Calculated properties

At the r2SCAN meta-GGA level, InGaMgO4 [R3m] shows a V/N of 11.6 Å3/atom.
At the r2SCAN meta-GGA level, AlB₄Sb₃As₂ [#160] shows a DOS within ~0.2 eV of E_F of 0.161 states/eV per atom.
According to DFT (PBEsol), Ru₂NiSn₃ [#65] (in the unit cell of Fe₂NiSn₃) has a K_0 of 223 GPa.
According to PBE+U, Sr₄CoVO₈ [#59] has a unit cell dimension a of 3.839 angstrom, a lattice parameter b of 12.49 angstrom and a c-axis lattice parameter of 7.947 angstrom.